monoclinic BaSrCaTaO6 in Cm by r2SCAN -> average distance from Ba to its 12 nearest neighbors 3.003 Å, average distance from Sr to its 12 nearest neighbors 2.993 Å